According to r2SCAN+U, Cu2Ti6O13 (C2/m) has a shear modulus of 39 GPa and a Young's modulus of 108 GPa.
At the r2SCAN+rVV10 level, Ca3GeSSe3 (#160) shows a shear modulus of 31 GPa and a Young's modulus of 78 GPa.
At the r2SCAN+U level, HgMnO12Te3 (#13) shows a shear modulus of 28 GPa and a Young's modulus of 73 GPa.
At the r²SCAN level, CaPd3Se4 (#223) shows a shear modulus of 23 GPa and a Young's modulus of 64 GPa.
At the r²SCAN level, AlPt3Si5 (#44) shows a shear modulus of 43 GPa and a Young's modulus of 119 GPa.
According to r²SCAN, LaN16Sc12Zr3 (#139) has a shear modulus of 157 GPa and a Young's modulus of 377 GPa.
At the r²SCAN level, Pt5SiTi (#123) shows a shear modulus of 105 GPa and a Young's modulus of 275 GPa.
According to r2SCAN+rVV10, Al2MgSb4Si (#82) has a shear modulus of 27 GPa and a Young's modulus of 69 GPa.